Compound; Symmetry; Method; Result
monoclinic Ga6Al2As7Sb; Cm; HSE06; average distance d_avg from Al to the 4 nearest atoms 2.481 Å
monoclinic In3AlGaP5; Pm; GGA-PBEsol; "average distance d_avg from Al to the 4 nearest atoms 2.413 Å; average distance d_avg from Ga to the 4 nearest atoms 2.414 Å"
Al2In4PAs5; P1; HSE06; average distance d_avg from Al to the 4 nearest atoms 2.460 Å
InAlGaP2As; C2; HSE06; "average distance d_avg from Al to the 4 nearest atoms 2.409 Å; average distance d_avg from Ga to the 4 nearest atoms 2.413 Å"